Simulation summary

compound & symmetry & case & functional & result \\
\hline
Ti$_5$Pb$_5$O$_{14}$ & No. 1 & - & r2SCAN+U & shear modulus μ 33 GPa; Young's modulus E 83 GPa \\
AgMgInSe3 & Cm & (010) surface & r2SCAN+rVV10 & ionization potential 5.75 eV \\